Mg2ScZn(100) slab in I4/mmm, 9.0 Å thick film
functional: SOGGA
mean density of states in a window of roughly ±0.2 eV centred on EF: 0.664 states/eV per atom

Ti5Co3Al2 in P4/mmm
functional: PBEsol+SOC
mean density of states in a window of roughly ±0.2 eV centred on EF: 1.040 states/eV per atom
largest local magnetic moment (spin contribution): 0.477 Bohr magnetons
magnitude of the largest atomic orbital magnetic moment: 0.019 Bohr magnetons

Fe2Co3Ni2, (100) film, about 8 Å thick (on the ordered crystal's own axes), with Ru for the outermost Fe
functional: DFT-HSE06
mean density of states in a window of roughly ±0.2 eV centred on EF: 0.284 states/eV per atom
spin polarisation in the vicinity of the Fermi level: -34.13 %
largest local magnetic moment (spin contribution): 3.224 Bohr magnetons

CaCo4As2, (100) film, about 14 Å thick (on the ordered crystal's own axes), with Bi for the outermost As
functional: DFT-HSE06
mean density of states in a window of roughly ±0.2 eV centred on EF: 0.207 states/eV per atom
spin polarisation in the vicinity of the Fermi level: -5.80 %
largest local magnetic moment (spin contribution): 1.966 Bohr magnetons

BaPdGa, (110) film, about 10 Å thick (on the ordered crystal's own axes), with Ca for the outermost Ba
functional: DFT-PBEsol
mean density of states in a window of roughly ±0.2 eV centred on EF: 0.617 states/eV per atom

CaCuBi(110) slab in F-43m, 11.6 Å thick film
functional: optB88-vdW
mean density of states in a window of roughly ±0.2 eV centred on EF: 0.097 states/eV per atom

Ru2PtNiAl4(11-20) slab in R-3m, 4.2 Å thick film
functional: DFT-PBEsol
mean density of states in a window of roughly ±0.2 eV centred on EF: 0.741 states/eV per atom

Pd2Au3In2(100) slab in C2/m, 8.6 Å thick film
functional: DFT-PBEsol
remark: doubtful
mean density of states in a window of roughly ±0.2 eV centred on EF: 0.421 states/eV per atom